Within HSE06 hybrid DFT, C substituting for O, with F added, near the a-Al$_2$O$_3$/a-InGaZnO$_4$ interface (6.3 Å deep in a-InGaZnO$_4$, measured from interface 2) (remark: one site in one model; includes a wider rearrangement of the stack; a lower state of another sort isn't counted; an unsure charge correction; its depth differs with its charge; not checked against measurements) is found to have a binding energy of F relative to interstitial F at 6.3 Å into the amorphous InGaZnO$_4$, positive for bound, E$_F$ at the a-InGaZnO$_4$ VBM of 0.25 eV, an E$_b$(F) referenced to F interstitial 6.3 Å inside a-InGaZnO$_4$, bound > 0, E$_F$ = midgap of a-InGaZnO$_4$ of 0.25 eV and an energy to release F to an interstitial site 6.3 Å into amorphous InGaZnO$_4$, Fermi level at the CBM of amorphous InGaZnO$_4$ of 1.03 eV.